Computed values

clean (110) surface of RuAl, surface Ru atom (bonded to 6 Al and 4 Ru, and to C and Si of the adsorbate; 0.2 Å above the adsorbate-free surface's top heavy atom) beside reacted SiHMe3 (split into C2H6Si (on Ru), H (on Ru) and CH3 (on Ru)), adsorption density 1.00 nm⁻²
functional: r2SCAN ΔSCF on r2SCAN+rVV10 geometries
remark: its lab check passed, but had no case like this; other products may be lower
core-level Ru 3d5/2 binding-energy shift (relative to the substrate's own line): 0.43 eV
initial-state part of the Ru 3d5/2 shift (relative to the substrate's own line): 0.41 eV
final-state (screening) part of the Ru 3d5/2 shift (relative to the substrate's own line): 0.02 eV